{"compound": "BeZnCd2SeTe3", "space_group": "Cm, No. 8", "method": "BLYP", "remark": "doubtful: it includes the strain energy of another functional's geometry", "energy of mixing from BeZn3SeTe3 and BeCd3SeTe3 in the Cm structure [meV/atom]": 7.331}
{"compound": "BeZn2CdSeTe3", "space_group": "Cm", "method": "BLYP", "remark": "doubtful: it includes the strain energy of another functional's geometry", "energy of mixing from BeZn3SeTe3 and BeCd3SeTe3 in the Cm structure [meV/atom]": 11.58}